Simulation summary

We ran CCSD(T)//ωB97X-D3(BJ) on the gas-phase dissociative ionization e⁻ + CoFCl → CoF + Cl⁺ + 2 e⁻ (remark: not checked against measurements; a ground state's spin is unsure) and found that its thermochemical onset at 0 K is 17.35 eV.
We ran ωB97M-V//ωB97X-D3(BJ) on gas-phase OH⁺ formation via e⁻ + ZrCl$_2$(OH) → ZrCl$_2$ + OH⁺ + 2e⁻ (remark: not checked against measurements) and found that its thermochemical onset at 0 K is 18.68 eV.
When the gas-phase EI fragmentation BF$_3$(OH$_2$) + e⁻ → [BF$_2$(OH$_2$)]⁺ + F + 2e⁻ is calculated with PBE0-D3(BJ)//ωB97X-D3(BJ) (remark: not checked against measurements), the thermochemical onset at 0 K is 12.97 eV.
We ran r2SCAN-D4//ωB97X-D3(BJ) on the gas-phase dissociative electron attachment e⁻ + InMe2(nPr) → InMe(nPr)⁻ + CH3 (remark: not checked against measurements) and found that its thermochemical onset at 0 K is 1.24 eV.
We ran B2GP-PLYP-D3(BJ)//ωB97X-D3(BJ) on the gas-phase dissociative electron attachment e⁻ + BCl(NH2)2 → BCl(NH2) + NH2⁻ (remark: not checked against measurements) and found that its thermochemical onset at 0 K is 4.80 eV.
We ran r2SCAN-D4//ωB97X-D3(BJ) on the gas-phase dissociative ionization e⁻ + Si(tBu)Cl2 → SiCl2⁺ + tBu + 2 e⁻ (remark: not checked against measurements) and found that its thermochemical onset at 0 K is 11.02 eV.
We ran ωB97M-V//ωB97X-D3(BJ) on the gas-phase dissociative ionization e⁻ + ZrHF → ZrH⁺ + F + 2 e⁻ (remark: not checked against measurements) and found that its thermochemical onset at 0 K is 13.22 eV.
When the gas-phase dissociative ionization e⁻ + InEt2(hmds) → InEt2 + hmds⁺ (rearranged) + 2 e⁻ (hmds: bis(trimethylsilyl)amido) is calculated with r2SCAN-D4//ωB97X-D3(BJ) (remark: not checked against measurements), the thermochemical onset at 0 K is 9.14 eV.
When WS⁻ formation by electron attachment to gas-phase WSCl with loss of a neutral chlorine atom is calculated with PBE0-D3(BJ)//ωB97X-D3(BJ) (remark: not checked against measurements; includes a large, rough spin-orbit shift; a ground state's spin is unsure), the thermochemical onset at 0 K is 3.30 eV.
When GeBr$_3$⁻ formation by electron attachment to gas-phase GeBr$_4$ with loss of a neutral bromine atom is calculated with r2SCAN-D4//ωB97X-D3(BJ) (remark: not checked against measurements), the thermochemical onset at 0 K is -0.72 eV.
We ran B2GP-PLYP-D3(BJ)//ωB97X-D3(BJ) on the gas-phase ion-pair formation e⁻ + n-Si4H10 → SiH3SiH2SiH2⁺ + SiH3⁻ + e⁻ (parent molecule: tetrasilane) (remark: not checked against measurements) and found that its thermochemical onset at 0 K is 8.73 eV.
We ran r2SCAN-D4//ωB97X-D3(BJ) on the gas-phase dissociative electron attachment e⁻ + TeMe(SH) → Te(SH) + CH3⁻ (remark: not checked against measurements) and found that its thermochemical onset at 0 K is 2.08 eV.
We ran r2SCAN-D4//ωB97X-D3(BJ) on neutral loss of SiCl$_3$ on electron ionization of gaseous Ta(SiCl$_3$)Cl$_4$ (products: TaCl$_4$⁺ + SiCl$_3$ + 2 e⁻) (remark: not checked against measurements) and found that its thermochemical onset at 0 K is 8.88 eV.
We ran PBE0-D3(BJ)//ωB97X-D3(BJ) on OH⁻ formation from TiCl(OH) by gas-phase DEA with loss of neutral TiCl (remark: not checked against measurements) and found that its thermochemical onset at 0 K is 3.53 eV.
We ran ωB97M-V//ωB97X-D3(BJ) on the gas-phase dissociative ionization e⁻ + GeCl2(OEt) → GeCl(OEt)⁺ + Cl + 2 e⁻ (remark: not checked against measurements) and found that its thermochemical onset at 0 K is 11.34 eV.
When free-electron capture by gas-phase C$_2$H$_6$ with loss of neutral CH$_3$ to form CH$_3$⁻ (parent molecule: ethane) is calculated with PBE0-D3(BJ)//ωB97X-D3(BJ) (remark: not checked against measurements), the thermochemical onset at 0 K is 3.82 eV.